[GGA-PBEsol] ordered Hf0.5Ti1.5VSi2Ge (space group Pmm2): density = 6.500 g/cm³, mean distance to the nearest neighbour = 2.544 Å, lattice constant a = 3.577 Å, lattice constant b = 4.343 Å, lattice constant c = 11.21 Å, mean distance from Ti to its 12 nearest neighbours = 2.781 Å
[HISS] ordered ZrCuGe0.5Si0.5P (space group P-4m2), Ta_Zr defect, 1 in 8: density of states within about 0.4 eV of the Fermi level = 0.159 states/eV per atom
[PBEsol+D3(BJ)] Ga2AlAs3 (space group P31m), Cd_Ga defect (site 1 of 2), 1 in 12: theoretical widest gap near the Fermi level = 0.551 eV, theoretical gap between filled and empty levels = 0.000 eV
[rVV10] Zr2SSe3 (space group Pmn21): energy of formation = -1.40 eV per atom
[GGA-PBEsol] LaGa2 (space group Fd-3m), Pb_Ga defect, 3.12% Pb: density of states within about 0.4 eV of the Fermi level = 0.572 states/eV per atom
[DFT-LDA] CoCuAl2 (space group Fm-3m), Zn substituting for Cu, 1 in 8: density of states within about 0.4 eV of the Fermi level = 0.494 states/eV per atom
[WC] ordered Mg2Sn0.5Ge0.5O4 (space group Cm): theoretical band gap = 2.98 eV
[r2SCAN+rVV10] FeSi-type RuSi (space group P213), Sc substituting for Ru, 1 in 16: theoretical gap between filled and empty levels = 0.000 eV